DFT results

- [Ba(C6H6O7)(H2O)8](aq), distorted bicapped square antiprismatic, singlet, ligand bound by 1 alcohol OH and 1 carboxyl O, protonated at carboxyl O and coordinated alcohol O; ligand, in any protonation state: citrate: B3LYP-D4/C-PCM with no outer waters d(Ba–O_carboxyl) 2.769 Å, r(Ba–OH), ligand alcohol 2.861 Å, shortest Ba–OH2 bond length 2.851 Å, longest Ba–water bond distance 3.031 Å